Calculations on Cd2HgSeTe2 [Imm2] with r2SCAN yield a theoretical minimum vertical band gap of 0.440 eV.